With DFT (PBEsol), we obtain for diffusion of the pair of substitutional Mn and a vacancy on Si sites along the (114)[1-10] symmetric tilt grain boundary in C11b MoSi2 (remark: not checked against measurements) a segregation energy from the same defect in bulk MoSi2 (negative if bound) of -4.29 eV.
With r2SCAN meta-GGA, we obtain for a Ge-for-Mg substitution in MgO [Fm-3m, cubic] (net spin 0 μB at charge +2 and 1 μB at charge +1) (remark: one charge is never the lowest (negative U); from an extrapolated curve; such barriers missed their lab check, and real ones can be far lower) a classical capture barrier from the configuration-coordinate curves (electron capture at charge +2) of 0.01 eV, a Marcus capture barrier (electron capture at charge +2) of 0.00 eV and a Marcus capture barrier (hole capture at charge +1) of 0.38 eV.
With DD-PBE0 on HSE06 geometries, we obtain for the Al–N complex (Al<sub>Zr</sub>–N<sub>O</sub>) in ordered Hf<sub>0.5</sub>Zr<sub>0.5</sub>O<sub>2</sub> [Pc, monoclinic] (polar orthorhombic phase, Hf and Zr in alternate (001) planes, charge +1, spin 1/2, on the O site with 1 Hf and 2 Zr at a mean 2.11 Å, about C1 symmetry, nucleus: N with 1 O at 1.41 Å, 1 Al at 1.93 Å and 1 Hf at 2.34 Å, part of the defect and with the most spin) an isotropic ¹⁴N hyperfine coupling a of 30.9 MHz, an axial ¹⁴N hyperfine coupling b (A∥ = a + 2b) of 41.9 MHz, a quadrupole coupling eQVzz/h of ¹⁴N of -6.68 MHz and a net spin on the atom (in its Voronoi cell) of 0.807 electrons.
Calculations on the reaction Hf(N(CH3)2)3(NH3)(Cp)* → Hf(HN(CH3)2)(N(CH3)2)2(NH2)(Cp)* on Hf/N-terminated HfN(100) with optB88-vdW//rev-vdW-DF2 (remark: this method puts whole depositions too far uphill) yield a reaction energy (each species adsorbed separately) of -0.81 eV.
With HSE06 hybrid DFT, we obtain for a vacancy of Ga next to interstitial H in zinc-blende GaSb [F-43m] (in its lowest form at each charge) (remark: not checked against measurements) a lowest principal value of the elastic dipole (positive if it expands the crystal) (charge -2, Fermi level at the valence band top) of -4.9 eV, a middle principal value of the elastic dipole (positive if it expands the crystal) (charge -2, Fermi level at the valence band top) of -3.7 eV and a highest principal value of the elastic dipole (positive if it expands the crystal) (charge -2, Fermi level at the valence band top) of -3.7 eV.
With rev-vdW-DF2, we obtain for N atom adsorbed on Ru(0001) at a PF<sub>3</sub> precoverage of 2.9 nm⁻² (1.02 nm² cell) a net Bader charge on the adsorbate of -0.84 e, a work function change on adsorption of 0.03 eV and a highest harmonic wavenumber of the adsorbate of 545 cm-1.
Calculations on the reaction Al(N(CH3)2)3* → Al(N(CH3)2)2* + N(CH3)2* on Al-terminated θ-CuAl2(001) precovered with 15.9 Al per nm² (1.83 nm² cell) with harmonic transition-state theory on r2SCAN+rVV10//rev-vdW-DF2 (remark: the same calculation in rev-vdW-DF2 missed its lab check on clean surfaces' barriers; an adsorbed state may be short-lived; the surface itself rearranges; may be too fast, as any rise to the separated fragments isn't counted) yield a log10 of the forward rate constant in s⁻¹ (200 °C) of 6.9, a log10 of the forward rate constant in s⁻¹ (300 °C) of 8.0 and a log10 of the forward rate constant in s⁻¹ (400 °C) of 8.8.
With HSE06 hybrid DFT, we obtain for Cl on O's site next to Sc on Zr's site in monoclinic ZrO2 [P21/c] (charge +1, spin 1/2, on the O site with 3 Zr at a mean 2.09 Å, about C1 symmetry, nucleus: Zr with 7 O at 2.06 to 2.26 Å, 2.26 Å from the atom with the most spin) (remark: this charge is never the stable one; the isotropic part lacks core polarization) an axial ⁹¹Zr hyperfine coupling b (A∥ = a + 2b) of 0.38 MHz.
Calculations on gaseous Zn(OSiMe3) (name: (trimethylsiloxo)zinc) with G0W0@ωB97X-D3(BJ)//ωB97X-D3(BJ) (remark: not checked against measurements) yield a binding energy of occupied level 1 (counted from the highest, with levels of like energy grouped) of 8.6 eV, a binding energy of occupied level 2 (counted from the highest, with levels of like energy grouped) of 10.0 eV, a binding energy of occupied level 3 (counted from the highest, with levels of like energy grouped) of 10.2 eV, a binding energy of occupied level 4 (counted from the highest, with levels of like energy grouped) of 11.6 eV, a binding energy of occupied level 5 (counted from the highest, with levels of like energy grouped) of 12.5 eV and a binding energy of occupied level 6 (counted from the highest, with levels of like energy grouped) of 12.8 eV.
With ωB97X-D3(BJ), we obtain for the reactant adduct of the vapor-phase abstraction step Pt(CH<sub>3</sub>)<sub>2</sub>(CO)<sub>2</sub> + OH → Pt(CH<sub>2</sub>)(CH<sub>3</sub>)(CO)<sub>2</sub> + H<sub>2</sub>O (doublet) an entropy at 298 K and 1 bar relative to the separated reactants of -125.9 J/(mol K), a Pt-O distance (additional bond between the two reactants) of 2.19 Å, a Pt-O Mayer bond order (additional bond between the two reactants) of 0.66, a total Hirshfeld charge on the first reactant's atoms of 0.27 e and a net spin population on the first reactant's atoms of 0.56.
Calculations on the V_Al–I complex in NiAl [Pm-3m, cubic] with RPBE on rescaled r2SCAN geometries (remark: not checked against measurements; the lowest interstitial has a host atom off its site, which may take a high barrier to reach; the small cell strains the interstitial, raising its energy; the lone vacancy reconstructs, with one Ni atom moved from its own site to a site of Al) yield a log10 of the vacancies per host atom needed to trap half of the I (100 °C) of -82.1, a log10 of the vacancies per host atom needed to trap half of the I (400 °C) of -44.4 and a log10 of the vacancies per host atom needed to trap half of the I (800 °C) of -26.9.
With r2SCAN+rVV10, we obtain for the ligand transfer F* + TiCl4 → Cl* + TiFCl3, which hands Cl to a top Ga atom (originally bonded to 3 N and 3 F) on GaN(0001), with three F for every four top Ga atoms (1.40 nm² cell) (remark: not checked against measurements; the polar slab has an unscreened field) an energy of the most strongly bound state found (relative to the separated reactants) of -3.34 eV.